Simulation summary

Q: What does ωB97X-D3(BJ) give for gaseous Ru(allyl)(CO)2⁺ (singlet, cation of: (allyl)dicarbonylruthenium)?
A: The zero-point energy is 2.427 eV.

Task: estimate the r2SCAN-D4//ωB97X-D3(BJ) result for dissociative ionization of gas-phase IF3 by electron impact to give IF2⁺ + F + 2e⁻ (remark: not checked against measurements).
Answer: thermochemical threshold energy at 0 K 13.01 eV

Task: estimate the B2GP-PLYP-D3(BJ)//ωB97X-D3(BJ) result for e + TeH(C2H3) → TeH + C2H3⁻ (dissociative attachment, gas phase) (remark: not checked against measurements).
Answer: thermochemical threshold energy at 0 K 1.97 eV

Q: What does a collision-limit estimate on r2SCAN-D4//PBE0-D3(BJ) give for the gas-phase reaction AsH2(NHtBu) → AsH2 + NHtBu (remark: not checked against measurements)?
A: The log10 of an upper bound on the high-pressure rate constant in s⁻¹ (200 °C) is -5.9, the log10 of an upper bound on the high-pressure rate constant in s⁻¹ (300 °C) is -1.6 and the log10 of an upper bound on the high-pressure rate constant in s⁻¹ (400 °C) is 1.5.

Q: What does r2SCAN+rVV10//rev-vdW-DF2 give for the reaction NbH3Cp2(g) + 2 SiCl4(g) + 23/6 H2(g) → NbSi2(s) + CpH(g) + 5/3 CH3CCH(g) + 8 HCl(g) (remark: this method missed its lab check, putting depositions too far uphill)?
A: The electronic reaction energy is 8.18 eV, the reaction free energy with each gas at 1 bar (200 °C) is 5.01 eV, the reaction free energy with each gas at 1 bar (300 °C) is 4.33 eV and the reaction free energy with each gas at 1 bar (400 °C) is 3.67 eV.

Task: estimate the r2SCAN on r2SCAN+rVV10 geometries result for a Mo atom (in ClMoO2; bonded to 2 O and Cl, and to 2 O of the surface) of the adsorbed product of the step O-H* + MoO2Cl2 → O-MoO2Cl* + HCl on germanium (100) surface (2×1) whose dimers each carry one hydrogen atom and one OH group, with all the groups on the same side of the row (coverage 0.78 × 10¹⁴ cm⁻²) (remark: the product may have lower forms; less sure, as electrons probably drifted into a level that the hole pulls down).
Answer: Bader charge of Mo (with the core hole, counting its charge) 2.26 e and adsorbate's gain of Bader electrons with the core hole (which overstates the charge transfer) 0.62

Q: What does scalar-relativistic Hartree-Fock give for a neutral Li atom interacting with a neutral Ni atom in vacuum (lowest-energy state found, zero impact parameter, as a function of c.m. collision energy) (remark: not checked against measurements)?
A: The distance of closest approach (at 3000 eV) is 0.1533 Å.

Task: estimate the RPBE on rescaled r2SCAN geometries result for a free-standing 1.17 nm thick (001) film of WSi2 (space group I4/mmm) (9 atomic layers, both faces Si-terminated and cut 1.29 Å above the next W layer) (remark: not checked against measurements).
Answer: excess energy over the bulk crystal (0 K) 0.344 eV/atom and excess energy per nominal surface area (0 K) 2.36 J/m²

Q: What does DFT-r2SCAN give for O interstitial in a stack of monoclinic HfO2(010) between two W(110) electrodes (1.7 angstrom from the electrode's outer atomic plane at interface no. 1, 9.4×10¹³ per square centimetre) (remark: one site in one model)?
A: The number of Bader electrons that the electrode gains from the defect is -0.96, the length of the O atom's shortest bond, to Hf is 2.08 Å and the Bader charge of the O atom is -1.33 e.

Q: What does DFT-PBEsol give for a F dopant on an O site in rutile tin dioxide (in the q = +1 charge state)?
A: The distance from F to Sn (the nearest Sn) is 2.19 Å, the stretching force constant between F and Sn (the nearest Sn) is 1.8 eV/Å², the distance from F to Sn (the 2nd to 3rd nearest Sn) is 2.21 Å, the stretching force constant between F and Sn (the 2nd to 3rd nearest Sn) is 1.9 eV/Å², the distance from F to O (the nearest O) is 2.59 Å and the stretching force constant between F and O (the nearest O) is 3.3 eV/Å².

Task: estimate the HSE06 ΔSCF on r2SCAN geometries result for an O atom (neighbours Zn at 2.05 Å (which has 4 O), In at 2.14 Å (6 O), In at 2.15 Å (5 O), In at 2.18 Å (6 O)) in amorphous In-Ga-Zn oxide (In:Ga:Zn = 2:2:1) (defect-free, quenched sample 8) (remark: not checked against measurements; a learned potential made the glass).
Answer: core-level O 1s binding-energy shift (relative to its element's mean in the defect-free film) -0.14 eV

Task: estimate the DD-PBE0 result for one added water molecule (whole or as two hydroxyls) in amorphous InGaZnO4 (mean over sites beside voids) (remark: a learned potential made the glass; not checked against measurements, and a related check on crystals missed).
Answer: energy as two hydroxyls less that as the whole molecule -0.35 eV